## PrAsO3 (space group P21/c)
r2SCAN+rVV10 results
V/N: 14.1 A^3/atom

## Ca2Zn12Al5 (space group R-3m)
r²SCAN results
V/N: 16.4 A^3/atom

## AgSn15Te16 (space group Im-3m)
r2SCAN+rVV10 results
V/N: 31.1 A^3/atom

## AgGaTeS (space group Cc)
r2SCAN+rVV10 results
V/N: 25.3 A^3/atom